{"compound": "ZnO", "system": "substitutional Cu impurity at the Zn site paired with the Zn vacancy, charge -1, spin 1, about Cs symmetry, nucleus: Zn with 4 O at 1.95 to 2.02 Å, 3.26 Å from the atom with the most spin, mean of 2 alike", "method": "DD-PBE0 on HSE06 geometries", "eQV_zz/h (⁶⁷Zn) [MHz]": 10.0, "Voronoi atomic spin population ρ [electrons]": 0.003}